## MgGaAlSeS2Te in P1, +1.6% biaxial strain in the (001) plane, other dimensions held
HSE12 results
theoretical energy band gap: 3.17 eV

## Sr2TiRuO6 in Fm-3m, #225
HSE06 results
remark: doubtful: the run may have ended in a false, metastable or unconverged electronic or spin state
theoretical energy band gap: 0.00 eV

## YScGa2N4 in C2/m, #12, with the lattice vectors of YScIn2N4
HSE06 results
theoretical energy band gap: 2.38 eV

## BaSrAl2Ga2O8 in P-3, #147
evGW@r²SCAN results
theoretical energy band gap: 6.75 eV

## trigonal Se, under 4 GPa
HSE12 results
theoretical energy band gap: 1.20 eV
measured: Se (hexagonal (grey, metallic), P3121) at ambient pressure: band gap = 1.79 eV (300 K)

## Mg2SeTe in I-42d, +1.2% biaxial strain in the (001) plane
PBEsol+SOC results
theoretical energy band gap: 1.99 eV

## W2TiSi2C5 in R3m, #160
HSE12s+SOC results
theoretical energy band gap: 0.00 eV

## NiCu3 in Pmmm
r²SCAN+rVV10 results
theoretical energy band gap: 0.00 eV
measured: Cu0.75Ni0.25 (alloy, Fm-3m): band gap = 0 eV (metallic, no gap)